At the r2SCAN meta-GGA level, TbAuIn<sub>2</sub> (Cmcm, No. 63) shows a volume of 23 Å³/atom.